{"compound": "GeO4V(100) surface", "space_group": "Cmmm, no. 65", "system": "d_slab = 9.5 Å", "method": "DFT (PBEsol)", "work function [eV]": 6.39}